Within r2SCAN, zinc-blende GaP in F-43m is found to have a ΔHf of -0.5 eV/atom. As measured, GaP (F-43m) has a formation enthalpy of -100.2 kJ/mol (zincblende, 298 K).
Within PBE, a 2D sheet of NbFeSe4 (remark: doubtful: it includes the strain energy of another functional's geometry) is found to have a ΔHf of -0.6 eV/atom.
Within PBE, V4C3N in Pm-3m, #221 (remark: doubtful: it includes the strain energy of another functional's geometry) is found to have a ΔHf of -0.6 eV/atom.
Nb2YLaO8 in I-4, #82 was studied in SevenNet-l3i5+D3(BJ) (machine-learned potential), where its ΔHf equals -3.1 eV/atom.
Within rev-vdW-DF2, InGaO2 in R3m is found to have a ΔHf of -1.4 eV/atom.
ordered TaAs0.5P0.5 in Imm2, #44 was studied in PBEsol, where its ΔHf equals -0.8 eV/atom.
Within r2SCAN, ordered Zr0.25Hf0.75Si2 in Cm, #8 (remark: doubtful: it includes the strain energy of another functional's geometry) is found to have a ΔHf of -0.6 eV/atom.
Within PET-OMat-S (machine-learned potential), a 2D sheet of ZnCuPCl is found to have a ΔHf of -0.2 eV/atom.
TlCuBa2O5 in P4/mmm, #123 was studied in PBE, where its ΔHf equals -1.5 eV/atom.
HfMoSe2Te2 in P2/m was studied in MACE-MPA-0 (machine-learned potential), where its ΔHf equals -0.6 eV/atom.
Within PBE, Ti3NbSi2Ge2 in Pm, #6 is found to have a ΔHf of -0.4 eV/atom.
Sn2Si3GeN8 in Pm, #6 was studied in PET-MAD-S 1.6 (machine-learned potential), where its ΔHf equals -0.5 eV/atom.
NiPtCo6 in P4/mmm, #123 was studied in PBEsol, where its ΔHf equals 0.0 eV/atom.
Within MACE-MPA-0+D3(BJ) (machine-learned potential), γ-Li3AsO4 in Pnma is found to have a ΔHf of -2.1 eV/atom. Experiment gives Li3AsO4 (Pmn21) a formation enthalpy of -1702.4 kJ/mol, or -2.2055 eV/atom (298.15 K).
WSeTe in P-6m2, #187 was studied in PET-OMat-S (machine-learned potential) (remark: doubtful: it includes the strain energy of another functional's geometry), where its ΔHf equals -0.3 eV/atom.
PbSi4C5 in I-4, #82 was studied in PBE, where its ΔHf equals 0.2 eV/atom.
MoIrO5 in Amm2, #38 was studied in r2SCAN (remark: doubtful: it includes the strain energy of another functional's geometry), where its ΔHf equals -1.4 eV/atom.
Within SevenNet-l3i5+D3(BJ) (machine-learned potential), Sn2TiS3Se3 in P3m1, #156 is found to have a ΔHf of -0.7 eV/atom.
ordered Ta0.5Nb0.5C in P4/mmm, #123 was studied in PET-OMAD-S (machine-learned potential), where its ΔHf equals -0.7 eV/atom.
Ga2Mg2O5 in P2_1/m, #11 was studied in r2SCAN (remark: doubtful: it includes the strain energy of another functional's geometry), where its ΔHf equals -2.5 eV/atom.
Within LAK, LuScF6 in P2/m, #10 is found to have a ΔHf of -4.4 eV/atom.
Within SevenNet-l3i5 (machine-learned potential), HfGe2SiO8 in P2/m, #10 is found to have a ΔHf of -2.3 eV/atom.
ordered Hf0.4Zr0.6O2 in I4/mmm, #139 was studied in LAK (remark: doubtful: it includes the strain energy of another functional's geometry), where its ΔHf equals -3.8 eV/atom.
AsNbO4 in Pnna, #52 was studied in r2SCAN, where its ΔHf equals -2.2 eV/atom.